{"compound": "4H-SiC", "space_group": "P63mc", "system": "Cl on C's site next to interstitial F, 4H polytype, charge +2, on the C site with 4 Si at 1.89 Å, atom: Si with 1 F at 1.83 Å, 3 C at 1.85 to 1.86 Å and 1 Cl at 2.49 Å, 1.8 Å from the defect", "method": "r²SCAN ΔSCF", "remark": "such values missed their lab check; the frozen core may make Si's shifts 10 to 20% too large", "Si 2p XPS chemical shift vs. the equivalent site in the defect-free crystal [eV]": 1.88, "Si 2p binding energy minus its site-averaged value in the defect-free lattice [eV]": 1.90, "initial-state Si 2p binding-energy shift with respect to the corresponding site in the pristine crystal [eV]": 1.86, "screening contribution to the Si 2p binding-energy shift with respect to the corresponding site in the pristine crystal [eV]": 0.02}
{"compound": "atomistic model 2 of SiO2 on the basal planes of 4H-SiC", "system": "Si atom (bonded to 3 C at 1.88 to 1.89 Å; 0.0 Å from the defect's centre; 0.8 Å into the 4H-SiC from the interface at the Si face (0001) of 4H-SiC) at a Si dangling bond (backed by three C) (charge 0; spin moment 1 μB; 0.8 Å into the 4H-SiC from the interface at the Si face (0001) of 4H-SiC) in a stack", "method": "HSE06 ΔSCF", "remark": "atoms' shifts narrowly missed their lab check; one small model of the interface; the mean of any spin-split line; the frozen core made Si's shifts 12% too large in test molecules", "Si 2p CLS vs. the mean BE inside defect-free 4H-SiC [eV]": -0.21}
{"compound": "amorphous SiO2 sandwiched between TiN(001) electrodes with 1.7 additional O atoms/nm²", "system": "Si atom (bonded to 2 O at 1.63 to 1.73 Å, 1 C at 1.74 Å and 1 N at 1.83 Å; bonded to the added C; 1.9 Å into the amorphous SiO2 from the electrode's outer plane) at C on O's site (2.7 Å into the amorphous SiO2 from the electrode's outer plane) in a stack", "method": "PBEsol ΔSCF on r²SCAN geometries", "remark": "atoms' shifts narrowly missed their lab check; one small model of the interface; atoms move off their sites; the shift's zero is unsure by a few tenths of an eV; the frozen core made Si's shifts 12% too large in test molecules", "Si 2p XPS chemical shift from the mean binding energy 3–5.5 Å from the metal electrode in defect-free amorphous SiO2 [eV]": -1.77, "initial-state component of the Si 2p CLS vs. the mean line in defect-free a-SiO2 at 3–5.5 Å from the metal [eV]": -0.79, "final-state relaxation contribution to the Si 2p BE shift relative to the average for atoms 3 to 5.5 Å from the metal in pristine amorphous SiO2 [eV]": -0.98}
{"compound": "bilayer of a-Al2O3 on top of a-SiO2", "system": "Si atom (bonded to 4 O at 1.58 to 1.78 Å; 2.9 Å from the defect's centre; 0.5 Å into the amorphous SiO2 from the interface) at an O vacancy (charge +2; 1.7 Å into the amorphous SiO2 from the interface) in a stack", "method": "r²SCAN ΔSCF on HSE06 geometries", "remark": "atoms' shifts narrowly missed their lab check; one small model of the interface; atoms move off their sites; not converged with the cell's size; the frozen core made Si's shifts 12% too large in test molecules", "Si 2p core-level shift (CLS) referenced to the same atom in the defect-free cell [eV]": 1.91}